Computed values

Calculations on a C atom (bonded to 3 C at 1.55 to 1.56 Å; 0.5 Å from the defect's centre; 1.5 Å into the 4H-SiC from the interface at the C face (000-1) of 4H-SiC) at a Si vacancy (charge +1; spin moment 1 μB; 1.4 Å into the 4H-SiC from the interface at the C face (000-1) of 4H-SiC) in a stack of SiO2/4H-SiC stack with (0001) and (000-1) interfaces with hybrid DFT (HSE06) (remark: one small model of the interface; atoms move off their sites) yield a q_IAO(C) in the ground state of -0.03 e.